Simulation summary

- zinc oxide (ZnO), Bi_Zn, charge +2, spin 1/2, about C3v symmetry, nucleus: Zn with 4 O at 1.92 to 2.05 Å, 2.05 Å from the atom with the most spin, mean of 6 alike: PBEsol on HSE06 geometries (remark: another electronic state than HSE06's; not a gapped ground state in this method; the isotropic part lacks core polarization) isotropic ⁶⁷Zn hyperfine coupling a -1.05 MHz, axial ⁶⁷Zn hyperfine coupling b (A∥ = a + 2b) 0.14 MHz